Computed values

formula	system	functional	remark	result
Mn on Ni sites at the coincidence-matched bcc Ta(110)/NiAl(110) interface	A = 0.70 nm² per solute, coincidence lattice of 2:3 surface meshes, azimuthal rotation 0°, Ta strained by 0.1% and 0.1%	PBEsol	not checked against measurements; an idealized interface, with no sites tried inside the Ta	segregation energy from a substitutional site in bulk NiAl (negative if bound) (most stable site) -0.50 eV
Al substituting for Ni at the coincidence interface of NiAl(110) with O-terminated α-quartz SiO2(0001)	substituting for Ni 1.6 Å from the interface plane, one antisite atom per 1.74 nm², matched at 15:8 surface cells, rotated by 30°, SiO2 strained by 2.9% and 0.8%	r2SCAN	not checked against measurements; an idealized interface, with no sites tried inside the SiO2; the partner has distorted	segregation energy from a substitutional site in bulk NiAl (negative if bound) -2.65 eV
W_Al at the Σ5 (210)[001] STGB of CsCl-type NiAl	solute on the Al site 2.1 Å away from the interface plane, boundary area of 0.73 nm² per solute atom	r2SCAN	not checked against measurements	segregation energy from a substitutional site in bulk NiAl (negative if bound) -0.31 eV
Ru_Ni substitutional defect at the coincidence-site interface of NiAl(110) and Ta-terminated WC-structured TaN(0001)	solute coverage 1 atom per 1.51 nm², 13:20 coincidence cell, 16.1° rotation, TaN strained 1.5% and -0.6%	PBEsol	not checked against measurements; an idealized interface, with no sites tried inside the TaN	segregation energy from a substitutional site in bulk NiAl (negative if bound) (most stable site) -0.20 eV
W replacing Ni at the coincidence interface between NiAl(110) and Ru(0001)	replacing one Ni atom 1.3 Å from the interface, one solute per 0.93 nm², 8:15 commensurate surface cells, twist angle 30°, in-plane strains of -0.2% and -2.2% in Ru	r2SCAN	not checked against measurements; an idealized interface, with no sites tried inside the Ru	segregation energy from a substitutional site in bulk NiAl (negative if bound) -0.79 eV
Co replacing Al at the coincidence heterointerface of NiAl(110) and the Si-terminated (111) face of 3C-SiC	solute at the most open of the Al sites, 1.16 nm² of interface per solute, matching 10:14 surface unit cells, rotated 10.9°, SiC at 1.4% and -0.6% strain	r2SCAN	not checked against measurements; an idealized interface, with no sites tried inside the SiC	segregation energy from a substitutional site in bulk NiAl (negative if bound) -0.21 eV
Cu substituting for Al at the coincidence interface of NiAl(110) with N-terminated wurtzite AlN(000-1)	substituting on the most open Al site, one solute atom per 0.93 nm², matched at 8:11 surface cells, rotated by 12.4°, AlN strained by 3.7% and -2.7%	r2SCAN	not checked against measurements; an idealized interface, with no sites tried inside the AlN	segregation energy from a substitutional site in bulk NiAl (negative if bound) 0.50 eV